Pt2InP [P-4m2]
functional: r2SCAN+rVV10
density ρ: 10.40 g/cc
cohesive energy: 4.91 eV atom⁻¹
density of states at the Fermi level: 0.362 per eV per atom

Li2Gd4Bi8O19 [C2]
functional: r2SCAN meta-GGA
density ρ: 7.63 g/cc
energy above the lowest-energy combination of other phases: 63 meV per atom
cohesive energy: 4.84 eV atom⁻¹